Calculated properties

Task: estimate the DD-PBE0 on HSE06 geometries result for Nb on Hf's site next to interstitial N in monoclinic HfO2 (P21/c) (charge -1, spin 1/2, about C1 symmetry, nucleus: Nb with 7 O at 2.00 to 2.33 Å and 1 N at 2.10 Å, part of the defect and with the most spin) (remark: not checked against measurements; this charge is never the stable one).
Answer: ⁹³Nb quadrupole coupling constant e²Qq/h 68.6 MHz